GGA-PBEsol predicts that MgTaRh₂ (P4/mmm, No. 123) has a bulk modulus of 137 GPa. GGA-PBEsol predicts that Be₄SeO₃ (P4̄3m, No. 215) has a bulk modulus of 154 GPa. GGA-PBEsol predicts that Sc₂MoO₆ (I4̄2m, No. 121) has a bulk modulus of 157 GPa. SevenNet-l3i5 (machine-learned potential) gives Cs₂NiBr₅ (I4mm, No. 107) a bulk modulus of 11 GPa. SevenNet-0 (machine-learned potential) gives Ag₆CuNiIn₄ (Cm, No. 8) a bulk modulus of 81 GPa. MACE-MPA-0 (machine-learned potential) predicts that FeRhCo4 (Amm2) has a bulk modulus of 177 GPa. MACE-MPA-0 (machine-learned potential) gives DyYV₂O₈ (I4̄m2, No. 119) a bulk modulus of 133 GPa. GGA-PBEsol predicts that NaBVO₄ (I4̄, No. 82) has a bulk modulus of 70 GPa. PET-OMAD-S (machine-learned potential) gives ordered Rb₀.₇₅K₀.₂₅I₂ (Cm, No. 8) a bulk modulus of 8 GPa. GGA-PBEsol gives SnPb₅C₄Ge₂ (P1, No. 1) a bulk modulus of 71 GPa. GGA-PBEsol gives Sr₂PtSe (R3̄m, No. 166) a bulk modulus of 47 GPa. GGA-PBEsol gives ScRuGa (P6̄2m, No. 189) a bulk modulus of 151 GPa. rVV10 gives ordered P₂Se₀.₂₅S₀.₇₅ (P1, No. 1) a bulk modulus of 24 GPa. PET-OMAD-S (machine-learned potential) gives MoRu₃Ge₂ (P4/mmm, No. 123) a bulk modulus of 248 GPa. GGA-PBEsol predicts that Ag2Al2SSe3 (C2) has a bulk modulus of 48 GPa. GGA-PBEsol gives Sn₂Pb₃S₂Te₃ (Cm, No. 8) a bulk modulus of 50 GPa.